First-principles data

formula & case & theory & remark & Zn 2p3/2 BE shift from the substrate signal [eV] & ΔBE_initial(Zn 2p3/2) vs. substrate peak [eV] & screening component of the substrate-referenced zinc 2p3/2 binding-energy shift [eV] \\
\hline
bare amorphous InGaZnO$_{4}$ substrate & surface Zn atom (bonded to 3 O, and to N of the adsorbate; 1.6 Å below the adsorbate-free surface's top heavy atom) beside reacted Ti(NMe2)4 (split into C6H18N3Ti (on O and Zn) and C2H6N (on Ga)), θ = 0.86 nm⁻² & r2SCAN ΔSCF on r2SCAN+rVV10 geometries & its lab check passed, but had no case like this; one small patch, and a learned potential made the glass; other products may be lower & -0.07 & 0.04 & -0.11 \\